Calculations on Sc substituting for Mo in 2H-MoTe2 in P63/mmc (1 in 8) with r2SCAN (remark: doubtful: the moment doesn't fit the electron count, so bands are partly filled on this k-mesh) yield a calculated energy separation between the highest filled and lowest empty states of 0.000 eV.
With HSE06, we obtain for Sr₄N₂BrI in R3̄m, rhombohedral a calculated maximum bandgap in the neighbourhood of the Fermi energy of 2.832 eV and a calculated energy separation between the highest filled and lowest empty states of 2.832 eV.
With HISS+SOC, we obtain for the (100) surface of IrPt in P4/nmm (9.6 Å film) an electron work function of 5.10 eV.
With r2SCAN+D3(BJ), we obtain for Nb2W2S5Te3 in P3m1 a length of lattice vector a of 3.370 Å and a lattice parameter c of 26.01 Å.
Calculations on Tb₂NiAs₂ in P6₃/mmc, hexagonal with PBEsol+DMFT yield a largest paramagnetic-state d-shell local moment at long times of 0.029 μ_B and a maximum equal-time d-shell moment of 0.962 μ_B.
Calculations on Ca₂FeWO₆ in R3, rhombohedral with PBEsol yield a D(E) averaged from about 0.4 eV below to about 0.4 eV above EF of 0.287 states/eV per atom, a spin polarization P close to the Fermi level of -99.36 % and a highest spin magnetic moment among all atomic sites of 3.511 μ_B.
Calculations on Hf₄BN₂ in Cmcm, orthorhombic with BEEF-vdW yield a D(E) averaged from about 0.4 eV below to about 0.4 eV above EF of 0.376 states/eV per atom.
With r2SCAN+rVV10, we obtain for the neutral point defect Va_Sb (site 3 of 3) in ordered AlAs₀.₂₅Sb₀.₇₅ in I4̄2m, tetragonal (relative to the pure elements, supercell of 32 atoms) a formation energy E_f of 4.00 eV.